Simulation summary

Task: estimate the DFT-HSE06 result for MgAlSbSe (Pca21).
Answer: calculated minimum direct band gap 2.56 eV and calculated Eg (with SOC) 2.32 eV

Task: estimate the DFT-HSE06 result for K2(NO2)(NO3) (P21/m).
Answer: calculated minimum direct band gap 4.54 eV

Q: What does DFT-HSE06 give for BS (C2/m)?
A: The calculated minimum direct band gap is 3.60 eV.

Q: What does DFT-HSE06 give for BeHgSi2As4 (I-4)?
A: The calculated minimum direct band gap is 1.84 eV.

Task: estimate the HSE06+D3 result for CsGaAl2As2Te2 (I-4m2).
Answer: calculated minimum direct band gap 1.91 eV, calculated Eg (with SOC) 1.72 eV, mass per unit volume 4.91 g/cm3 and energy above the lowest-energy combination of other phases 36 meV atom⁻¹

Q: What does HSEsol give for NiAs-type MgS (P63/mmc)?
A: The calculated minimum direct band gap is 4.75 eV, the mass per unit volume is 2.70 g/cm3 and the energy above the lowest-energy combination of other phases is 29 meV atom⁻¹.
Measurements on MgS (cubic, Fm-3m) find a density of 2.68 g/cm³ (theoretical density).

Task: estimate the r2SCANh result for KPbBiTeO6 (P21).
Answer: calculated minimum direct band gap 3.48 eV, calculated Eg (with SOC) 2.63 eV, mass per unit volume 7.52 g/cm3 and energy above the lowest-energy combination of other phases 14 meV atom⁻¹

Task: estimate the r2SCAN+rVV10 result for Ti5Fe2Ru8Sn2Si3 (Cm).
Answer: calculated minimum direct band gap 0.17 eV